{"formula": "KReBr6 (potassium rhenium bromide)", "sg": "C2/c", "xc": "r²SCAN+rVV10", "quadrupole coupling size (Re) [MHz]": 350, "highest NQR line (Re) [MHz]": 99.4}
{"formula": "Pb2P2O7", "sg": "P-1", "xc": "DFT-r2SCAN", "electrons per atom (filled shells, O 2p)": 5.0, "band centre from the valence band top (filled shells, O 2p) [eV]": -2.97}
{"formula": "La3Si2 (lanthanum silicide)", "sg": "Immm", "xc": "DFT-r2SCAN", "reflectance (450 nm) [%]": 46, "reflectance (550 nm) [%]": 48, "reflectance (633 nm) [%]": 52, "reflectance (650 nm) [%]": 53}
{"formula": "Ti7SiN8", "sg": "Fm-3m", "xc": "DFT-r2SCAN", "elastic constant (C11) [GPa]": 601, "elastic constant (C12) [GPa]": 135, "elastic constant (C44) [GPa]": 147}
{"formula": "DyAsSe", "sg": "Pnma", "xc": "DFT-r2SCAN", "elastic constant (C11) [GPa]": 144, "elastic constant (C12) [GPa]": 41.6, "elastic constant (C13) [GPa]": 43.1, "elastic constant (C22) [GPa]": 164, "elastic constant (C23) [GPa]": 53.9, "elastic constant (C33) [GPa]": 151}
{"formula": "NiCuAuZn", "sg": "F-43m", "xc": "DFT-r2SCAN", "electrons per atom (filled shells, Ni 3d)": 9.0, "band centre from the Fermi level (filled shells, Ni 3d) [eV]": -1.31, "electrons per atom (filled shells, Cu 3d)": 9.8, "band centre from the Fermi level (filled shells, Cu 3d) [eV]": -2.93, "electrons per atom (filled shells, Au 5d)": 9.7, "band centre from the Fermi level (filled shells, Au 5d) [eV]": -5.16}
{"formula": "intermetallic SrAu9Al3", "sg": "C2/m", "xc": "DFT-r2SCAN", "unscreened plasma energy of free electrons [eV]": 4.98, "least unscreened plasma energy over polarisations [eV]": 4.73, "plasmonic quality −ε1/ε2 at 633 nm": 0.99, "sunlight absorbed by an opaque piece [%]": 27, "daylight through a 10 nm film [%]": 28, "width of hyperbolic range [eV]": 0.00}
{"formula": "RbScGeCl6", "sg": "P312", "xc": "r²SCAN+rVV10", "hole mass (in the ab plane) [m_e]": 15, "hole mass (along c) [m_e]": 32}
{"formula": "Tl2GeCl2F4", "sg": "C2/m", "xc": "DFT-HSE06", "computed least direct gap [eV]": 5.17, "computed band gap with spin-orbit coupling [eV]": 4.53, "computed least direct gap with spin-orbit coupling [eV]": 4.91}
{"formula": "LiAg5Br8 (lithium silver bromide)", "sg": "I-4", "xc": "r²SCAN+rVV10", "resistivity times mean free path along worst axis [×10⁻¹⁶ Ω m²]": 85.6}
{"formula": "intermetallic SrCa3Au", "sg": "Cm", "xc": "DFT-r2SCAN", "net spin moment (with spin-orbit coupling) [μB per formula unit]": 0.31}
{"formula": "V2O3(OH)3", "sg": "P-1", "xc": "r²SCAN+U", "electron mass (at 12° from [1−10]) [m_e]": 23}
{"formula": "Rb2NaEuCl6", "sg": "Fm-3m", "xc": "r²SCAN+rVV10", "magnetisation [T]": 0.23}
{"formula": "elemental phosphorus", "sg": "Amm2", "xc": "r²SCAN+rVV10 shifted to the HSE06 gap", "refractive index at long wavelengths": 3.07, "electronic permittivity": 9.45, "refractive index at 589 nm": 3.58, "birefringence at long wavelengths": 0.344, "birefringence at 589 nm": 0.544, "onset of direct absorption at 1 per μm [eV]": 1.94, "experiment": "P (black phosphorus, Cmce): size of the birefringence 0.245 (at 520 nm); P (yellow, I-43m): refractive index 2.1442 (at 589 nm, 298 K)"}
{"formula": "Bi4CdS7 (bismuth cadmium sulfide)", "sg": "Cm", "xc": "r²SCAN shifted to the HSE06 gap + SOC", "refractive index at 589 nm (at 31° from c)": 4.11, "refractive index at 589 nm (at 15° from a)": 4.45, "refractive index at 589 nm (along b)": 4.63}
{"formula": "intermetallic Ca2LaMg9", "sg": "R-3m", "xc": "DFT-r2SCAN", "electrons per atom (filled shells, La 5d)": 2.9, "band centre from the Fermi level (filled shells, La 5d) [eV]": -1.22, "electrons per atom (filled shells, La 4f)": 0.1, "band centre from the Fermi level (filled shells, La 4f) [eV]": -0.76}